Simulation summary

| formula | space group | case | functional | result | observed |
|---|---|---|---|---|---|
| Pd$_{2}$HfS$_{4}$ | I4$_{1}$/a | - | r²SCAN with the gap of HSE06, with independent particles | 248 nm k value of the film 1.66; film n at 248 nm 2.95 | - |
| HfAl$_{2}$Si | I4/mmm | - | G0W0@r²SCAN | G0W0 electron lifetime at 2 eV 11.0 fs; G0W0 electron inelastic scattering length at 2 eV 6.9 nm; G0W0 electron inelastic scattering length at 5 eV 1.6 nm; G0W0 quasiparticle lifetime of holes 2 eV below the Fermi level 12.4 fs; inelastic mean free path (IMFP) of 2 eV holes from G₀W₀ 8.0 nm | - |
| In$_{2}$Sb$_{4}$Te | R-3m | - | r²SCAN | magnetic moment 0.0 μ_B/atom | - |
| MgIn$_{3}$SnP$_{5}$ | P1 | bands: hse06, direction: fastest, kelvin: 300, field: 100, length: 50 | ensemble Monte Carlo (on r²SCAN's valleys corrected by HSE06) | peak electron drift velocity 2.12 10⁷ cm/s; electric field to reach 90% of the maximum electron drift velocity 12 kV/cm; electron peak-velocity field 17 kV/cm; percentage fall in electron velocity from its maximum on doubling the field 35 %; electron drift velocity at 100 kV/cm 0.72 10⁷ cm/s; mean electron energy ⟨E⟩ (F = 100 kV/cm) 0.637 eV | - |
| Zn$_{6}$Mn$_{5}$Ge$_{3}$N$_{14}$ | P1 | - | r²SCAN | mass per unit volume 5.67 g/cm3; decomposition energy (negative if stable) 131 meV per atom; atomization energy per atom 3.93 eV atom⁻¹ | - |
| Cs2PtSe16 | P-4b2 | temperature: 300 | r²SCAN+rVV10 | max. principal κ$_{L}$ (300 K, BTE, r2SCAN) 0.33 W m-1 K-1; average lattice thermal conductivity κ$_{L}$ at 300 K without isotope scattering (Boltzmann transport equation, r2SCAN) 0.30 W m-1 K-1; four-phonon scattering fraction for heat-carrying modes at 300 K from the Boltzmann transport equation with r2SCAN 14.7 %; phonon mean free path at 50% cumulative lattice thermal conductivity at 300 K (BTE, r2SCAN) 9.7 nm; BTE-calculated LTC along the a axis at 300 K using r2SCAN 0.33 W m-1 K-1; b-axis lattice thermal conductivity at 300 K from the Boltzmann transport equation with r2SCAN 0.33 W m-1 K-1 | - |
| CuAl$_{2}$Si$_{2}$As$_{5}$ | C2 | (10-1) face | r²SCAN | E$_{vac}$ − E$_{F}$ 4.9 eV | - |
| YGeAsO$_{6}$ | P312 | - | r²SCAN | volume per atom 11 Å³ per atom | - |
| YAgGe$_{2}$Te$_{4}$ | R3m | - | r²SCAN | E$_{f}$ -0.5 eV atom⁻¹ | - |
| Y$_{5}$Pd$_{2}$Bi | I4/mcm | - | r²SCAN | transport spin polarisation P$_{t}$ (negative for minority spin) 0.00 %; ω$_{p}$,min over all directions 1.82 eV; ω$_{p}$ (maximum over directions) 1.92 eV; resistivity × mean free path (ρλ) 34.6 10⁻¹⁶ Ω m²; ρ × λ (best axis) 32.4 10⁻¹⁶ Ω m²; ρ$_{0λ}$ along the worst transport axis 35.9 10⁻¹⁶ Ω m² | - |
| K$_{2}$BiTi$_{2}$NbO$_{9}$ | Pmm2 | - | r²SCAN | E$_{f}$ -2.7 eV atom⁻¹ | - |
| Ca2ZrNbO6 | P21/c | - | r²SCAN+rVV10 | magnetic moment 0.0 μ_B/atom | - |
| Cs3CuO3 | C2/m | - | r²SCAN+U | E$_{f}$ -1.1 eV atom⁻¹ | - |
| MgHf$_{2}$N$_{3}$ | P6$_{3}$/mmc | - | r²SCAN | magnetic moment 0.0 μ_B/atom | - |
| YSiHBrF$_{3}$ | P2/m | - | r²SCAN with independent particles and HSE06's gap, at 589 nm | optical birefringence at λ = 589 nm (provided ħω is below the direct bandgap) 0.294; refractive index n at 589 nm (below the direct band gap) 1.76 | - |
| Mg$_{2}$SiSe$_{4}$ | I-4 | - | r²SCAN+rVV10 | B$_{0}$ 38 GPa | - |
| ScZr$_{3}$Os$_{4}$ | Im-3m | - | GGA-PBEsol | E$_{f}$ -0.5 eV atom⁻¹ | - |
| B1 lead monosulfide | - | (100) face | r²SCAN | surface energy γ 0.2 J/m2 | - |
| Ag$_{3}$Au$_{2}$In | P-3m1 | start: PBEsol | G0W0@PBEsol | electron lifetime at 2 eV (G0W0 on PBEsol) 20.2 fs; PBEsol+G₀W₀ inelastic mean free path (IMFP) of 2 eV electrons 22.9 nm; quasihole lifetime at 2 eV from one-shot GW on top of PBEsol 16.3 fs; hole IMFP at 2 eV from PBEsol-based G0W0 11.5 nm; PBEsol+G₀W₀ inelastic mean free path (IMFP) of 5 eV electrons 4.5 nm | - |
| YTcB$_{2}$ | Pnma | (201) face | r²SCAN | surface energy γ 2.3 J/m2 | - |
| SrI2·6H2O | P321 | - | r²SCAN+rVV10 | modulus of rigidity (G) 8 GPa; tensile modulus 22 GPa | - |
| CaHfGe2S6 | R3 | - | HSE | theoretical minimum vertical gap between the valence and conduction bands 2.32 eV | - |
| ordered Cs$_{0.75}$K$_{0.25}$Se | Immm | (112) face | r²SCAN+rVV10 | surface energy γ 0.2 J/m2 | - |
| La$_{4}$Ga$_{6}$O$_{15}$ | Cm | - | r²SCAN | static k value 18 | - |
| InGaSe3 | Cc | - | r²SCAN+rVV10 | E$_{f}$ -0.7 eV atom⁻¹ | - |
| FeCu$_{3}$Al$_{6}$ | P-3m1 | - | r²SCAN | E$_{f}$ -0.3 eV atom⁻¹ | - |
| YTc2Si2 | I4/mmm | - | r²SCAN+rVV10 | B$_{0}$ 154 GPa | - |
| dimagnesium silicate | Cmc2$_{1}$ | - | DD-r²SCANH | theoretical energy gap 8.8 eV | Mg2SiO4 (forsterite, olivine, Pnma): band gap 8.8 eV (approximate) |
| BaTeF$_{6}$ | P2$_{1}$/c | - | the Bethe-Salpeter equation (on r²SCAN's bands) | Bethe-Salpeter binding energy E$_{b}$ of the first singlet exciton 1.800 eV; E(S$_{1}$) − E(T$_{1}$) 1047.9 meV; polarization-maximized oscillator strength of the lowest bright excitonic transition 6.7 per nm³; total oscillator strength of the lowest bright exciton 2.24 per nm³; E(first non-dark singlet) − E(S$_{1}$) 0.000 meV; splitting between the lowest singlet and the lowest bright exciton 0.000 meV | - |
| Al$_{3}$Ge | Cmcm | - | r²SCAN, from the Fermi surface | directionally averaged Drude plasma energy 6.43 eV | - |
| Ac$_{2}$Be$_{2}$O$_{5}$ | C2/c | - | r²SCAN | mass per unit volume 8.30 g/cm3; decomposition energy (negative if stable) -3 meV per atom; atomization energy per atom 6.53 eV atom⁻¹ | - |
| FeCo$_{3}$Ni$_{4}$ | P4/mmm | - | r²SCAN | E$_{f}$ -0.1 eV atom⁻¹ | - |